DFT results

* Ir4Ba3Ge16 in I4/mmm, geometry optimized at the r²SCAN level: LAK + Boltzmann transport with a constant relaxation time (remark: the same calculation in r2SCAN missed its lab check on Hall coefficients for a constant mean free path; a component's sign depends on the scattering that is assumed) ordinary low-field Hall coefficient R_H for B ∥ a at 295 K (negative for electrons) 4.83 ×10⁻¹⁰ m³/C, low-field ordinary R_H (295 K, H ∥ c) 0.661 ×10⁻¹⁰ m³/C, ordinary Hall effect (OHE) coefficient averaged over orientations at 295 K (weak field, negative for electrons) 3.44 ×10⁻¹⁰ m³/C